Simulation summary

reaction Ru(CH3)Cp(CO)2* → Ru(cyclo[CCHCHCHCH])(CH3)(CO)2* + H* on Ru(0001) precovered with 6.3 CH3 per nm², 1.59 nm² cell by harmonic transition-state theory on optB88-vdW//rev-vdW-DF2 (remark: the same calculation in rev-vdW-DF2 missed its lab check on clean surfaces' barriers; the layer rearranges into a higher form than its reference, and a lower one may exist; the search may have missed a lower arrangement of the layer; any barrier to entering the layer is left out; may be too fast, as any rise to the separated fragments isn't counted) -> log10 of the reaction probability per collision from the gas (300 °C, if the layer doesn't block it) -0.1
corundum (Al$_2$O$_3$), technetium-for-aluminum substitution, net spin 2 μB at charge +2 and 3 μB at charge +1 by DD-r2SCAN -> transition level above valence band (+2/+1) 1.64 eV, transition level below conduction band (+2/+1) 8.51 eV